First-principles data

r2SCAN meta-GGA predicts that Mg$_{2}$Sc$_{2}$N$_{2}$SO (space group I4/mmm) (remark: doubtful: the cell and its end members may not have kept one structure) has a formation energy referenced to the P4/mmm phases of MgScNO and MgScNS of 53.46 meV per atom.